We ran HSE06 on Ta3Li2N5 in C2/m and found that its density of states within about 0.4 eV of the Fermi energy is 0.118 states/eV per atom.

We ran PBEsol on HfZr7N4 in P3m1 and found that its density of states within about 0.4 eV of the Fermi energy is 0.781 states/eV per atom, its maximum zone-centre vibrational frequency of the computational cell is 512.3 cm^-1 and its mixing energy relative to Hf2N and Zr2N in the P-3m1 structure is -0.625 meV atom⁻¹.

We ran BEEF-vdW on Hf5TiN6 in P2/m and found that its density of states within about 0.4 eV of the Fermi energy is 0.345 states/eV per atom.

When Al9Co2Y3 in C2/m is calculated with HSE06, the density of states within about 0.4 eV of the Fermi energy is 0.272 states/eV per atom.

When Ni substituting for Pt (site 1 of 4) in V2Pt9Ga in P4/mmm (5.56% Ni) is calculated with WC, the density of states within about 0.4 eV of the Fermi energy is 0.852 states/eV per atom, the DOS spin polarization near EF is 50.61 %, the net spin magnetisation per cell is 4.16 μ_B and the maximum site-projected spin moment is 1.272 μ_B.

When Sn incorporated on the Ga sublattice in Ga2InBa5 in Fmmm (1 in 8) is calculated with r²SCAN+SOC, the density of states within about 0.4 eV of the Fermi energy is 1.009 states/eV per atom.

When Au incorporated on the Ag sublattice (14-fold site) in Zn3Ag4 in P6/mmm (25% Au) is calculated with HISS (remark: doubtful: the cells may differ in a second way, such as a distortion that only some of them made, so their differences needn't come from the stated change), the density of states within about 0.4 eV of the Fermi energy is 0.276 states/eV per atom.

When Se incorporated on the S sublattice (site 3 of 4) in WNb2TaS8 in P-6m2 (1 in 32) is calculated with OFR2 (remark: doubtful: the cells may differ in a second way, such as a distortion that only some of them made, so their differences needn't come from the stated change), the density of states within about 0.4 eV of the Fermi energy is 0.503 states/eV per atom.

We ran optB88-vdW on Pt incorporated on the Rh sublattice (4-fold site) in Rh6YSi4 in P-6m2 (1 in 18) and found that its density of states within about 0.4 eV of the Fermi energy is 0.370 states/eV per atom.

We ran PBEsol on Ti8Si2C3N3 in P-3m1 and found that its density of states within about 0.4 eV of the Fermi energy is 0.310 states/eV per atom.

When a neutral Ca vacancy defect (13-fold site) in Mg4Ca3Ge4 in C2/m (33-atom cell) is calculated with HSE06, the density of states within about 0.4 eV of the Fermi energy is 0.147 states/eV per atom.

We ran r²SCAN+D3(BJ)-ATM on In incorporated on the Ti sublattice in GaTi2N MAX phase (25% In) and found that its density of states within about 0.4 eV of the Fermi energy is 0.386 states/eV per atom.

When Ga incorporated on the Al sublattice (next to 6 Al and 6 Zn) in Al3Zn2 in P-3m1 (1 in 21) is calculated with vdW-DF-cx, the density of states within about 0.4 eV of the Fermi energy is 0.349 states/eV per atom.

When AgBa6N in R-3 is calculated with r²SCAN+SOC, the density of states within about 0.4 eV of the Fermi energy is 1.062 states/eV per atom.

When a neutral La vacancy defect in InPd2La2 in P4/mbm (30-atom cell) is calculated with HISS, the density of states within about 0.4 eV of the Fermi energy is 0.512 states/eV per atom.

We ran r2SCAN on a neutral C vacancy (next to 2 Nb) in Y2Nb2C3 in P-1 (35-atom cell) and found that its density of states within about 0.4 eV of the Fermi energy is 0.504 states/eV per atom.

We ran r2SCAN on a neutral Te vacancy in Y3AsTe2 in P-3m1 (54-atom cell) and found that its density of states within about 0.4 eV of the Fermi energy is 0.470 states/eV per atom.

When a neutral P vacancy defect in Fe3W2P in P6_3/mmc (36-atom cell) is calculated with optPBE-vdW, the density of states within about 0.4 eV of the Fermi energy is 1.143 states/eV per atom, the DOS spin polarization near EF is -25.81 %, the net spin magnetisation per cell is 27.21 μ_B and the maximum site-projected spin moment is 1.695 μ_B.

We ran HSEsol on Nb4Hf2CN5 in P3m1 and found that its density of states within about 0.4 eV of the Fermi energy is 0.241 states/eV per atom.

We ran optB88-vdW on Ge incorporated on the In sublattice in InPt2Ba5 in Fmmm (1 in 4) and found that its density of states within about 0.4 eV of the Fermi energy is 0.705 states/eV per atom.

When Ru12W in Im-3 is calculated with HSE06, the density of states within about 0.4 eV of the Fermi energy is 0.895 states/eV per atom.

When Li substituting for Ga in HfNiGa in P-62m (1 in 9) is calculated with HSE06, the density of states within about 0.4 eV of the Fermi energy is 0.332 states/eV per atom.

We ran PBEsol on AlFe3Hf2 in P6_3/mmc and found that its density of states within about 0.4 eV of the Fermi energy is 0.663 states/eV per atom, its DOS spin polarization near EF is 4.43 % and its maximum site-projected spin moment is 1.439 μ_B.

We ran HSE06 on Si incorporated on the Sb sublattice in YLa2Sb2 in P4/mbm (1 in 16) and found that its density of states within about 0.4 eV of the Fermi energy is 0.664 states/eV per atom.

When Zr5Si4 in P6_3/mcm is calculated with GAM, the density of states within about 0.4 eV of the Fermi energy is 0.517 states/eV per atom.

When Se substituting for P in Ba2ScP2 in C2/c (1 in 12) is calculated with PBEsol, the density of states within about 0.4 eV of the Fermi energy is 0.616 states/eV per atom.

When CrNb5CN5 in Pm is calculated with r2SCAN (remark: not the ground state), the density of states within about 0.4 eV of the Fermi energy is 0.371 states/eV per atom, the DOS spin polarization near EF is 6.44 % and the maximum site-projected spin moment is 2.750 μ_B.

When a neutral Pd vacancy defect (site 2 of 3) in Al6AuPd5 in P2/m (24-atom cell) is calculated with LDA, the density of states within about 0.4 eV of the Fermi energy is 0.283 states/eV per atom.

We ran r2SCAN on YNiSn in P31m and found that its density of states within about 0.4 eV of the Fermi energy is 0.414 states/eV per atom.

When a neutral O interstitial in SrNbO3 in I4/mcm (30-atom cell) is calculated with r²SCAN+rVV10, the density of states within about 0.4 eV of the Fermi energy is 0.229 states/eV per atom.

When Sr2Pd3ZnAlGa3 in Cm is calculated with r²SCAN+SOC, the density of states within about 0.4 eV of the Fermi energy is 0.490 states/eV per atom.

We ran r2SCAN on InMo4GeC2 in P-6m2 and found that its density of states within about 0.4 eV of the Fermi energy is 0.556 states/eV per atom.